DFT results

Within DFT-r2SCAN, MoSeTe [Amm2] (remark: doubtful: it includes the strain energy of another functional's geometry) is found to have an energy relative to the Pm order of 10.43 meV/atom.